First-principles data

crystal & symmetry & case & functional & density of electronic states g(E) within roughly 0.4 eV on either side of the Fermi level [states/eV per atom] \\
\hline
monoclinic ordered SnS$_{1.25}$Te$_{0.75}$ & Pm, monoclinic & - & PBE+D3(BJ) & 0.305 \\
trigonal Al$_6$CuPt$_2$ & P$\bar{3}$m1, trigonal & - & AM05 & 0.333 \\
In3GaGeTe5 & C2 & - & DFT (r2SCAN) & 0.378 \\
Nb2Se3 & P-1 & neutral Se interstitial, 30-atom cell & GFN1-xTB (tight binding) & 1.104 \\